Calculated properties

formula & symmetry & functional & magnetic moment [μB per atom] \\
\hline
AlSiCN & Pmn21 & r²SCAN+rVV10 & 0.0 \\